Computed values

Cr3Si-type V3As, face: (2 1 1), rich: As by r2SCAN -> surface formation energy of the most stable termination of the (211) facet at the upper limit of the arsenic chemical potential 1.25 J m⁻², WF of the (211) termination with the lowest surface energy at the As-rich chemical potential limit 4.95 eV